{"formula": "zinc-blende cadmium sulphide", "case": "Cd-site Ni (Ni_Cd), 1/16 substitution", "xc": "OFR2", "remark": "doubtful: it includes the strain energy of another functional's geometry", "ΔE_sub [eV]": 1.66}